DFT results

DFT-r2SCAN predicts that Li substituting for Zn in Ir3CuZn4 in I4/mmm (25% Li) has an electronic DOS in a window of about ±0.4 eV centered on the Fermi energy of 0.527 states/eV per atom.